First-principles data

crystal; symmetry; case; functional; remark; result
TaNbAsP; Imm2; -; PBEsol; -; "N(E) within ~0.2 eV of EF 0.152 states/eV per atom; average Fermi velocity 3.365 10⁵ m/s"
TiMo; Cmmm; (010) surface, 11.7 Å film; PBE; -; N(E) within ~0.2 eV of EF 1.234 states/eV per atom
delta-AuSn (10-10) surface; -; 15.3 Å thick film; PBE; -; N(E) within ~0.2 eV of EF 0.437 states/eV per atom
NbIr3; Pm-3m; -; PBE; -; "N(E) within ~0.2 eV of EF 0.402 states/eV per atom; average Fermi velocity 6.017 10⁵ m/s"
TaS2; R-3m; -; LDA; -; N(E) within ~0.2 eV of EF 0.486 states/eV per atom
PtCu (11-20) surface; P-6m2; 8.2 Å thick film; PBE; -; N(E) within ~0.2 eV of EF 0.844 states/eV per atom
AlCu; -; slab model of the (11-20) surface, roughly 10 Å in thickness, outermost Al sites occupied by Sn; PBE; -; N(E) within ~0.2 eV of EF 0.225 states/eV per atom
Co; -; slab model of the (0001) surface, roughly 8 Å in thickness, outermost Co sites occupied by Fe; PBE; -; "N(E) within ~0.2 eV of EF 1.212 states/eV per atom; spin polarization near EF -49.57 %; maximum local spin moment 2.427 μ_B"
Si2CGe; R3m; -; PBEsol+D3(BJ); -; N(E) within ~0.2 eV of EF 0.112 states/eV per atom
SiGe; Iba2; -; revPBE; doubtful; N(E) within ~0.2 eV of EF 0.134 states/eV per atom
AgCuZn3; P3m1; (11-20) surface, 4.2 Å film; LDA; doubtful; N(E) within ~0.2 eV of EF 0.413 states/eV per atom
Pd4Se; P-421c; -; r²SCAN; -; N(E) within ~0.2 eV of EF 0.443 states/eV per atom
NiAg2Al3 (110) surface; P4/mmm; 6.3 Å thick film; LDA; -; N(E) within ~0.2 eV of EF 0.365 states/eV per atom
AgCuPdSn (100) surface; Pmn2_1; 6.8 Å thick film; PBEsol; -; N(E) within ~0.2 eV of EF 0.519 states/eV per atom
HfZr2N3 (001) surface; I4/mmm; 6.9 Å thick film; LDA; -; N(E) within ~0.2 eV of EF 0.359 states/eV per atom
1T-PtSe2; P-3m1; sheet, 3 layers; PBE+D3(BJ); doubtful; N(E) within ~0.2 eV of EF 0.161 states/eV per atom